Computed values

Calculations on a neutral O interstitial in MgZnO2 (R3m) (28-atom cell, from the pure elements) with PBE (remark: doubtful: it includes the strain energy of another functional's geometry) yield a formation energy of 1.78 eV.
Calculations on a Se dopant on a P site in rhombohedral ordered AlP0.5As0.5 (R3m) (sublattice concentration 1/7) with PBE yield a computed largest gap near EF of 1.411 eV and a computed electronic gap between occupied and empty levels of 0.000 eV.
Calculations on orthorhombic ordered PtGe0.5Si0.5 (Pmn21) with PBEsol yield an a-axis lattice constant of 3.627 Å, a length of lattice vector b of 5.710 Å, a unit-cell edge length c of 5.999 Å, a ρ of 13.12 g/cm³, a mean nearest-neighbour distance of 2.459 Å and a shortest interatomic distance of 2.420 Å.
Experimentally, BaSe (cubic, Fm-3m) has an electron affinity of 0.95 eV (298 K). Calculations on a (001)-oriented surface of B1 barium monoselenide (t_film = 6.6 Å) with PBE+rVV10L yield a CBM depth below vacuum of 2.16 eV.